Simulation summary

With HSE06, we obtain for Al6NP4As (space group P3m1) (at 2 GPa) a calculated minimum direct energy gap of 1.071 eV and a median energy of optical excitations of 6.051 eV.

Calculations on Cl4O2PuRb2 (space group C2/m) (+1.6% equibiaxial strain in (001)) with HSE06 yield a max. atomic spin moment ms of 2.251 μ_B.

Calculations on ordered GaP0.75As0.25 (space group I-42m) (at the lattice parameters of Ga4P3Sb) with HSE06 yield a nearest-neighbor distance averaged over all atoms of 2.421 angstrom and a mean distance between the arsenic site and the 4 closest atoms of 2.484 angstrom.

Calculations on wolframite InO4Ta (space group P2/c) (+2% equibiaxial strain in (010)) with r2SCAN (remark: doubtful) yield a hole effective mass (harmonic mean over directions) of 4.271 m₀.

With r2SCAN, we obtain for NaO12Pb4Ta3 (space group Im-3m) (at the lattice parameters of NaBa4Ta3O12) a calculated energy gap of 2.76 eV.

With r2SCAN, we obtain for AgAl3Cu3 (space group P1) (P1 ordering, 42% unlike pairs) an average DOS within approximately ±0.4 eV of the Fermi level of 0.263 states/eV per atom and a ΔE relative to the P1 ordered structure (50% unlike pairs) of 1.411 meV/atom.

Calculations on Sc2CrCo9 (space group P4/mmm) with PET-OMat-S (machine-learned potential) yield a V/N of 12.0 Å^3/atom.

With r2SCAN, we obtain for Co6NiPt (space group C2/m) (uniaxial [100] strain of -1.2%) a calculated energy gap of 0.00 eV.

With GLLB-SC, we obtain for B2SbAs (space group Cm) (+3% uniaxial strain along [100]) a CBM effective mass of 0.29 m₀.

Calculations on ReSe7TeW3 (space group P3m1) with HSE06+D3(BJ) yield a bulk modulus B of 68 GPa.

In experiments on Pd (Fm-3m), the shear modulus is 43 GPa (polycrystal, coarse-grained, fully dense), the Young's modulus is 123 GPa (fcc), the C11 is 227.1 GPa (single crystal, 300 K), the C12 is 176 GPa (fcc, 298 K), the C44 is 71.7 GPa (single crystal, 300 K, adiabatic) and the Poisson's ratio is 0.39 (296 K, annealed). Calculations on Pd (space group Fm-3m) with GFN1-xTB (tight binding) yield a VRH shear modulus G of 8.20 GPa, an E_VRH of 24.15 GPa, an elastic constant C11 of 151.1 GPa, an elastic constant C12 of 148.8 GPa, an elastic constant C44 of 21.95 GPa and a Poisson's ratio νH in the Hill approximation of 0.473.

Calculations on CrF6K (space group R-3) (FM configuration) with PBEsol yield a V/N of 14.3 Å^3/atom.

Calculations on Au3Co3Mn2 (space group Pmmm) (at the lattice parameters of Mn2Pd3Au3) with PBEsol yield an average DOS within approximately ±0.2 eV of the Fermi level of 1.071 states/eV per atom, a spin polarisation near the Fermi level of -61.92 %, a VRH shear modulus G of 41.14 GPa, an E_VRH of 106.8 GPa, a max. atomic spin moment ms of 3.694 μ_B and a Poisson's ratio νH in the Hill approximation of 0.298.

With rev-vdW-DF2, we obtain for HfS2Br2 (space group C2/m) (+4.5% biaxial strain in the (001) plane, other dimensions held) (remark: doubtful: two programs disagree under rev-vdW-DF2) an E(ε) − E(0) of 27.45 meV/atom.

With PBEsol+SOC, we obtain for Al5As5InSb (space group P3m1) (P = 2 GPa) a calculated energy gap of 0.36 eV.

With PBEsol, we obtain for FeS (space group P-6m2) (at the lattice parameters of TiS) a nearest-neighbor distance averaged over all atoms of 2.449 angstrom and a mean distance between the iron site and the 6 closest atoms of 2.449 angstrom.